Crystal	Space group	System	Method	Remark	Result
monoclinic HfO2	P21/c	baddeleyite structure, axes a < b < c, β = 100°, in hydrostatic tension	RPBE	not checked against measurements; the functionals may not fail in the same way	first-peak true stress of the perfect crystal under hydrostatic tensile loading 7.49 GPa; average engineering linear strain at the stress maximum 1.7 %
perovskite CaHfO3	-	(001) film at +3% biaxial strain, space group P21/m, pseudocubic axes a ≤ b	PBEsol on r2SCAN+rVV10 geometries	not checked against measurements	⟨Z*aa⟩ of O -2.68 e; mean O BEC along b -2.64 e; mean Z*cc(O) -2.71 e
amorphous InGaZnO4 of low density (5.53 g/cm³)	-	In atom (bonded to 5 O; 3.54 Å from the defect) at an O vacancy holding one H (charge -1; as H on metal; the missing O was bonded to 1 In and 2 Ga; nearest metals Ga at 1.6 Å, In at 2.1 Å, Ga at 2.5 Å, Zn at 3.4 Å and In at 3.5 Å)	r2SCAN meta-GGA	not checked against measurements; a learned potential made the glass; metals trap two of the electrons, and in HSE06 such forms are almost never as stable as charge +1; includes a lasting rearrangement of the glass; without the cell's charged background, about 0.2 eV higher per unit of positive charge; with the core hole its sign may differ	initial-state In 1s core-level binding energy shift relative to the In average in the defect-free film -0.36 eV; In 1s BE shift (initial state only, same atom, defective minus pristine) -0.07 eV
Al(C2H5)3Cl(ads) → Al(C2H5)3(ads) + Cl(ads) on Al-terminated θ-phase CuAl2(001)	-	-	r2SCAN+rVV10//rev-vdW-DF2	the same calculation in rev-vdW-DF2 missed its lab check; the saddle is mainly another motion than the bond's breaking	activation energy from the adsorbed reactant 0.36 eV
Si dangling bond (backed by three O) with added H near the interface of SiO2 on Si(001) (model 4)	-	3.8 Å into the amorphous SiO2 from interface 1	HSE06 hybrid DFT	one site in one model; a lower structure may be missing; this method missed its lab check	H binding energy at fixed charge state q = 0 (free-atom reference, positive = bound) 4.27 eV; binding energy referenced to a single H atom in vacuum (p-type limit with EF at the Si VBM, positive for exothermic binding) 3.01 eV; binding energy relative to an isolated H atom with the Fermi level at Si midgap (positive = bound) 3.57 eV; hydrogen binding energy referenced to the free atom for a Fermi level at the silicon conduction band edge (positive when bound) 4.13 eV
[CrF6]3- in aqueous media	-	octahedral, quartet	ωB97M-V/SMD//B3LYP-D4 with no outer waters	-	WBO(Cr–F) 0.38
the reaction CHCHCCC* → CHCHC* + C2* on Ni/Si-terminated NiSi(111)	-	-	harmonic transition-state theory on r2SCAN+rVV10//rev-vdW-DF2	the same calculation in rev-vdW-DF2 missed its lab check on barriers; the surface itself rearranges	log10 of the rate constant of the forward reaction in s⁻¹ at 200 °C -5.2; log10 of the rate constant of the forward reaction in s⁻¹ at 300 °C -1.9; log10 of the rate constant of the forward reaction in s⁻¹ at 400 °C 0.4; common logarithm of the rate constant of the back reaction in s⁻¹ per site, at 300 °C and unit coverages -4.0
sinoite (Si2N2O)	-	germanium diffusing interstitially, path: the lowest for long-range travel along one line, charge +2	HSE06 hybrid DFT	not checked against measurements	activation energy for migration 0.69 eV; migration volume (positive if pressure raises the barrier) 3.2 Å^3; dE_m/dε for in-plane biaxial strain, (001) plane (ε > 0 in tension) -35 meV/%; strain derivative of the migration barrier for uniaxial stress along [100] (tensile strain positive) 34 meV/%
cubic ordered InAs0.25P0.75	P-43m	interstitial tantalum atom (Ta_i), an ordered alloy	DD-RSH-CAM	a lower state may be missing; spin-orbit coupling matters here, and is left out; less sure for a partly filled d or f shell; a charge may not be stable; an unsure finite-size correction; this method missed its lab check	transition level ε(+4/+5) measured from the VBM 0.22 eV; transition level ε(+4/+5) measured down from the CBM 0.96 eV
bcc Mo Σ13(510)[001] symmetric tilt GB with Ta solute	-	1.32 solute atoms per nm²	DFT (PBEsol)	the same calculation in r2SCAN missed its lab check	segregation energy at the most stable site, relative to the most stable site in bulk Mo (negative = bound) -0.36 eV
hydrogenated amorphous silicon, with 10% H (modelled as H12Si108)	-	reaction Si-H + H2 → Si-H + H2 of one molecule with one Si-H bond, at the bond with the lowest transition state found	rev-vdW-DF2 on r2SCAN+rVV10 geometries	barely checked against measurements; a learned potential made the glass; probably about 0.2 eV too low, to judge by coupled cluster on molecules; a higher saddle may lie on the way	activation barrier ΔE‡ referenced to the molecule's most stable precursor state at the bond 1.94 eV
Y-doped rutile TiO2 with 2 Y replacing Ti and 1 O vacancy per 8 formula units	-	lowest arrangement found, stress-free, space group Imm2, the ideal rutile cell's axes a ≤ b	DFT-LDA	the same calculation in r2SCAN+rVV10 missed its lab check; undoped rutile TiO2 comes out much too soft	soft-mode frequency ωs in the a direction 251 cm^-1; soft phonon frequency for polarization along b 251 cm^-1; c-axis soft-mode frequency 131 cm^-1; soft-mode fraction of the ionic dielectric constant along a 0.30; relative weight of the soft mode in the phonon part of the permittivity (E ∥ b) 0.30; relative contribution of the soft mode to the lattice dielectric constant along c 0.21
the reaction AlH(CH3)I* → Al(CH3)I* + H* on Al-terminated Al3Ti(110)	-	-	optB88-vdW//rev-vdW-DF2	the same calculation in rev-vdW-DF2 missed its lab check	activation energy from the adsorbed reactant 0.38 eV; transition-state energy referenced to the vapor-phase reactant -1.51 eV
HfO2/SiO2 on s-Si0.75Ge0.25(001) (pseudomorphic to Si)	-	O atom (bonded to 2 Si at 1.65 to 1.66 Å with an angle of 139°; 2.6 Å from the defect's centre; 2.9 Å into the amorphous SiO2 from the Si0.75Ge0.25/SiO2 interface at the channel's upper face) at an O vacancy (charge 0; 2.2 Å into the amorphous SiO2 from the Si0.75Ge0.25/SiO2 interface at the channel's upper face) in a stack	HSE06 ΔSCF	atoms' shifts narrowly missed their lab check; one small model of the interface; the alloy is an ordered stand-in	change in the same atom's O 1s binding energy on introducing the defect -0.39 eV
2H-WSe2	-	silicon atom occupying a selenium lattice site (SiSe)	HSE06 hybrid DFT	-	ZPL (e⁻ capture at q = 0) 0.95 eV; reorganization energy for electron capture by the q = 0 defect 0.28 eV; average vibrational quantum for electron capture by a centre of charge 0 36 meV; Huang–Rhys factor S (lower bound, electron capture, q = 0) 7.9; classical activation energy for non-radiative electron capture by a centre of charge 0 0.40 eV; PL peak position for radiative electron capture by the 0 charge state 0.67 eV
bixbyite In2O3	-	defect pair of a gallium atom occupying an indium lattice site and a nitrogen atom occupying an oxygen lattice site (GaIn–NO), charge -1, C1 symmetry, atom: the defect's N, with 1 Ga and 3 In as neighbours	r2SCAN meta-GGA	-	highest single-atom vibrational wavenumber with all other atoms frozen 657 cm^-1; Einstein-oscillator wavenumber ν̃_E for one atom vibrating along its second-stiffest axis in an otherwise rigid lattice 527 cm^-1; Einstein wavenumber along the softest principal axis (all other atoms fixed) 504 cm^-1
gas-phase dissociative electron attachment e⁻ + GaMe(NiPr2) → Ga(NiPr2) + CH3⁻	-	-	r2SCAN-D4//ωB97X-D3(BJ)	not checked against measurements	0 K thermochemical limit for the reaction 1.14 eV
gas-phase reaction RuCl2(CO)3 → RuCl2(CO)2 + CO	-	-	CCSD(T)//PBE0-D3(BJ)	not checked against measurements	ΔH_rxn at 298 K 128.6 kJ/mol
gaseous MoO2ClBr⁺	-	doublet, cation of: bromochlorodioxomolybdenum	ωB97X-D3(BJ)	-	least positive Hirshfeld spin population of any oxygen atom 0.01; highest Hirshfeld spin population among the oxygen atoms 0.07; Hirshfeld atomic spin population of chlorine 0.00; Hirshfeld atomic spin population of bromine 0.94
the reaction Mo((CH3)3CN)2(N(CH3)2)(NH)* → Mo((CH3)3CN)2(NH)* + N(CH3)2* on Mo/N-terminated β-Mo2N(001)	-	-	r2SCAN+rVV10//rev-vdW-DF2	the same calculation in rev-vdW-DF2 missed its lab check; the program warned about an electronic state	activation energy from the adsorbed reactant 0.86 eV
reaction CH3C(O)OOH + Si(SiH3)3(SiH2OH) → CH3COOH + Si(SiH3)3(OSiH2OH) in aqueous solution	-	undissociated molecules at 1 mol/L in pure water, no explicit solvent	LC-ωPBE-D3(BJ)/SMD//B3LYP-D4	checked against only a few measurements	ΔG at 25 °C -491.3 kJ/mol
third transition state in the aqueous cleavage of the Si-O bond of SiF3-OB(OH)3⁻ (a cluster model of borosilicate glass) by H3PO4	-	3 further explicit waters, etchant at 1 mol/L, associative path; at this point: Si-O forms	ωB97M-V/SMD//B3LYP-D4	-	Si(central)–O(leaving) Wiberg index 0.49; net atomic charge of the silicon centre from intrinsic atomic orbitals 2.02 e; IAO charge on the leaving O -0.73 e; Wiberg bond index of the forming Si–O bond 0.05
a shorted capacitor of tetragonal (P42/nmc) Hf0.5Zr0.5O2 (100) between Si-ended CoSi2(001) electrodes	-	8 cation planes thick, ordered alloy, clamped to the polar phase's lattice, pseudocubic indices, fourfold axis in the plane along the polar phase's long axis, fluorite-type CoSi2 strained to fit the film, abrupt single-domain model	PBEsol on r2SCAN+rVV10 geometries	not checked against measurements; the electrode is strained by up to 5.1%; the film didn't stay uniform, so its phase and any polarization are only the starting ones	E − E_polar for the same capacitor stack 40 meV per formula unit
gaseous InMeBr	-	name: bromo(methyl)indium	ωB97X-D3(BJ)	-	R_In–C 2.191 Å; R_In–Br 2.498 Å; θ(Br–In–C) 113 degrees
bond scission of adsorbed SiF(CH3)2 that gives Si(CH3)2* and F* on ruthenium (0001)	-	-	RPBE//rev-vdW-DF2	not checked against measurements	ΔEr (each adsorbed species calculated separately) 0.63 eV
amorphous indium gallium zinc oxide with an atomic ratio of In:Ga:Zn = 4:2:3	-	Zn atom (bonded to 4 O; 2.56 Å from the defect) at interstitial H (charge +1; as a hydroxyl; nearest metals Zn at 2.2 Å, Zn at 2.6 Å, In at 2.6 Å, In at 2.7 Å and In at 2.8 Å)	HSE06 on r2SCAN geometries	such values missed their lab check; a learned potential made the glass	C_Q(⁶⁷Zn) 19.9 MHz
gaseous Ru(CO)4(PF3)⁺	-	doublet, cation of: tetracarbonyl(trifluorophosphine)ruthenium	ωB97X-D3(BJ)	-	distance from central Ru to ligand C 1.991 Å; R_Ru–P 2.249 Å; smallest C–Ru–C valence angle 89 degrees; largest ∠C–Ru–C 170 degrees; θ(C–Ru–P) 95 degrees
In-doped polar orthorhombic ZrO2 (Pca2₁) with In on 12.5% of cation sites and charge-compensating vacancies on 3.12% of O sites	-	stress-free, one quasi-random Zr28In4O62 cell, single domain, axis 1 the long one and 3 along the polarization as counted from fluorite	DFT (PBEsol)	not checked against measurements	stiffness matrix element C44 69 GPa; stiffness matrix element C55 60 GPa; stiffness matrix element C66 94 GPa
the gas-phase reaction Ga(NEt2)3 → Ga(NHEt)(NEt2)2 + C2H4	-	-	r2SCAN-D4//PBE0-D3(BJ)	not checked against measurements	one-step enthalpic barrier at 298 K 254.9 kJ/mol
substitutional Hf on the Ta site in amorphous Ta36Si14N50	-	mean over sites	RPBE on r2SCAN geometries	not checked against measurements; a learned potential made the glass; only 1 site gave a value; sites were chosen for an easy hop of the host's atom	impurity–vacancy binding energy with a neighboring V_Ta (positive values mean attraction) 0.48 eV; Em into a neighbouring V_Ta 0.52 eV; activation energy offset from tantalum self-diffusion by vacancy hopping (migration energy difference minus vacancy binding energy) -0.98 eV
the 180° domain wall on (10-10) in wurtzite CuBr	-	the zigzag inversion boundary IDB*, at -3% biaxial strain across the polar axis	r2SCAN+rVV10	not checked against measurements; small changes of the gap are unreliable	computed Eg (of a single domain, on the supercell's k-mesh) 0.9 eV; computed Eg (with the walls, on the supercell's k-mesh) 0.9 eV; VBM energy measured from the VBM of a single domain -0.04 eV; conduction band minimum relative to that of a single domain -0.08 eV
bare TiSi2(001) in the C54 phase	-	reaction HfCl4 → HfCl3* + Cl* at a full inhibitor layer of (dimethylamino)trimethylsilane (bound by SiMe3(NMe2) → SiC3H9* + C2H6N*; 1.3 per nm²), 1.57 nm² cell, gas at 10 Pa	transition-state theory on optB88-vdW//r2SCAN+rVV10	not checked against measurements; from a constrained structure, not a true saddle; the inhibitors move aside, over an unknown barrier; the slab has a lower form; the top may be a constrained point on the way into the layer; with estimated vibrations	log10(k/s⁻¹) from the adsorbed state at 250 °C 10.3